{"compound": "Y₂ZrScP₂", "space_group": "Immm, No. 71", "system": "-0.8% isotropic strain within the (001) plane", "method": "PET-OMAD-S (machine-learned potential)", "minimum optical phonon frequency ω_min at the Γ point (imaginary modes negative) [cm^-1]": 128.5}
{"compound": "NbPt2", "space_group": "Immm", "system": "+3% shear strain between [100] and [001]", "method": "r²SCAN", "minimum optical phonon frequency ω_min at the Γ point (imaginary modes negative) [cm^-1]": 104.0}
{"compound": "CsCl-type PdIn", "system": "+2.25% [111] uniaxial strain, lateral dimensions fixed", "method": "GGA-PBEsol", "minimum optical phonon frequency ω_min at the Γ point (imaginary modes negative) [cm^-1]": 123.3}
{"compound": "Mg₃ZnO₄", "space_group": "Pm-3m, No. 221", "system": "at 5 GPa", "method": "GGA-PBEsol", "minimum optical phonon frequency ω_min at the Γ point (imaginary modes negative) [cm^-1]": 187.0, "average κ_L at 300 K [W/(m·K)]": 29.48, "lattice thermal conductivity (κ_xx + κ_yy + κ_zz)/3 at 300 K with one isotope per element [W/(m·K)]": 31.04}
{"compound": "ZnAl2O4 spinel", "space_group": "Fd-3m", "method": "r²SCAN+D3(BJ)", "minimum optical phonon frequency ω_min at the Γ point (imaginary modes negative) [cm^-1]": 195.1, "direction-averaged optical dielectric constant": 3.215, "directionally averaged long-wavelength refractive index": 1.793, "n_e − n_o": 0.000, "lab value": "refractive index 1.78 (gahnite, at 589 nm)"}
{"compound": "MnRh2Al3", "space_group": "P4/mmm", "system": "+2% biaxial strain in the (110) plane", "method": "r²SCAN", "minimum optical phonon frequency ω_min at the Γ point (imaginary modes negative) [cm^-1]": 105.6}
{"compound": "Ti4NiAl", "space_group": "I422", "method": "MACE-MPA-0 (machine-learned potential)", "minimum optical phonon frequency ω_min at the Γ point (imaginary modes negative) [cm^-1]": -74.18}
{"compound": "SrPdPt2O6", "space_group": "Cmmm", "system": "+4.5% biaxial strain in the (100) plane, other dimensions held", "method": "GGA-PBEsol", "minimum optical phonon frequency ω_min at the Γ point (imaginary modes negative) [cm^-1]": 100.0}